DFT results

MACE-MPA-0 (machine-learned potential) predicts that tetragonal BrGdS (#129) has a V/N of 24.2 A^3/atom.